DFT results

amorphous SiO$_2$ surface with an OH density of 4.1 nm⁻², Mo(CO)6 adsorbed on a full inhibitor layer of butanoic acid (bound by nPrCOOH + OH* → C4H7O2* + H2O; 3.4 per nm²), less one molecule per cell,, 1.45 nm² supercell, gas pressure 10 Pa by transition-state theory on optB88-vdW//r2SCAN+rVV10 (remark: not checked against measurements; one patch of a glass that a learned potential made; the slab has a lower form; with estimated vibrations) => log10 of the equilibrium fractional coverage by the intact molecule, ignoring reactions (250 °C) -4.8
Ru(0001) (clean surface), H2O adsorbed on a full inhibitor layer of hexanethiol (bound by HexSH → C6H13S* + ½ H2; 5.7 per nm²), 1.57 nm² supercell, gas pressure 10 Pa by transition-state theory on r2SCAN+rVV10 (remark: this method missed its lab check on layers' densities and losses) => log10 of the equilibrium fractional coverage by the intact molecule, ignoring reactions (250 °C) -8.0
bare W(110), tris(dimethylamino)silane adsorbed on a full inhibitor layer of (dimethylamino)trimethylsilane (bound by SiMe3(NMe2) → SiC5H14N* + ½ H2; 2.0 per nm²), 1.48 nm² cell, gas at 10 Pa by transition-state theory on optB88-vdW//r2SCAN+rVV10 (remark: not checked against measurements; with estimated vibrations) => log10 of the equilibrium fractional coverage by the intact molecule, ignoring reactions (250 °C) -6.8
bare TiN(100) slab, tetrakis(ethylmethylamido)hafnium adsorbed, 1.16 nm² supercell, gas pressure 10 Pa by transition-state theory on optB88-vdW//r2SCAN+rVV10 (remark: not checked against measurements; crowded by its periodic images) => log10 of the equilibrium fractional coverage by the intact molecule, ignoring reactions (250 °C) 0.0
amorphous HfO2 with 6.7 OH per nm², hexamethyldisilazane adsorbed, 1.19 nm² cell, gas at 10 Pa by transition-state theory on r2SCAN+rVV10 (remark: not checked against measurements; one patch of a glass that a learned potential made) => log10 of the equilibrium fractional coverage by the intact molecule, ignoring reactions (250 °C) -5.0
NH$_2$/NH-terminated amorphous Si$_3$N$_4$ (4.3 NH$_2$/nm², 4.3 NH/nm²), bis(cyclopentadienyl)dihydridomolybdenum adsorbed on a full inhibitor layer of acetylacetone (enol) (bound by Hacac + NH2* → C5H7O2* + NH3; 3.4 per nm²), 1.16 nm² supercell, gas pressure 10 Pa by transition-state theory on r2SCAN+rVV10 (remark: not checked against measurements; one patch of a glass that a learned potential made; the slab has a lower form; with estimated vibrations) => log10 of the equilibrium fractional coverage by the intact molecule, ignoring reactions (250 °C) -7.4
bare Cu(111), tetrakis(tert-butoxo)hafnium adsorbed on a full inhibitor layer of 3-hexyne (bound by hexyne → C6H9* + ½ H2; 2.7 per nm²), 1.48 nm² cell, gas at 10 Pa by transition-state theory on rev-vdW-DF2//r2SCAN+rVV10 (remark: not checked against measurements; the inhibitors move aside, over an unknown barrier; with estimated vibrations) => log10 of the equilibrium fractional coverage by the intact molecule, ignoring reactions (250 °C) -9.3
Mo(110) (clean surface), MoO2Cl2 adsorbed on a full inhibitor layer of chlorotrimethylsilane (bound by SiMe3Cl → SiC3H9* + Cl*; 2.0 per nm²), less one molecule per cell,, 1.54 nm² supercell, gas pressure 10 Pa by transition-state theory on optB88-vdW//r2SCAN+rVV10 (remark: not checked against measurements; with estimated vibrations) => log10 of the equilibrium fractional coverage by the intact molecule, ignoring reactions (400 °C) 0.0
amorphous Al$_2$O$_3$ surface with an OH density of 7.2 nm⁻², (tert-butyl)phosphine adsorbed, 1.11 nm² supercell, gas pressure 10 Pa by transition-state theory on r2SCAN+rVV10 (remark: not checked against measurements; one patch of a glass that a learned potential made; the slab has a lower form) => log10 of the equilibrium fractional coverage by the intact molecule, ignoring reactions (250 °C) -4.9
hydroxylated monoclinic ZrO2(-111), with 4.5 bridging OH per nm², carrying the product of MoCl5 → MoCl4* + Cl*, H2 adsorbed, 1.33 nm² supercell, gas pressure 10 Pa by transition-state theory on HSE06-D3(BJ)//r2SCAN+rVV10 (remark: not checked against measurements; the precursor's own reaction is doubtful; the reference surface relaxed to a lower form) => log10 of the equilibrium fractional coverage by the intact molecule, ignoring reactions (250 °C) -7.6
amorphous InGaZnO$_4$ surface with an OH density of 6.9 nm⁻², HfCl4 adsorbed on a full inhibitor layer of butanethiol (bound by BuSH + OH* → C4H9S* + H2O; 5.2 per nm²), 1.16 nm² supercell, gas pressure 10 Pa by transition-state theory on rev-vdW-DF2//r2SCAN+rVV10 (remark: not checked against measurements; one patch of a glass that a learned potential made; the slab has a lower form; with estimated vibrations) => log10 of the equilibrium fractional coverage by the intact molecule, ignoring reactions (250 °C) -13.0
amorphous MoO$_3$ slab with a surface OH density of 4.1 per nm², modeling the native oxide on molybdenum, 3-hexyne adsorbed, 1.46 nm² supercell, gas pressure 10 Pa by transition-state theory on optB88-vdW//r2SCAN+rVV10 (remark: not checked against measurements; one patch of a glass that a learned potential made) => log10 of the equilibrium fractional coverage by the intact molecule, ignoring reactions (250 °C) -6.6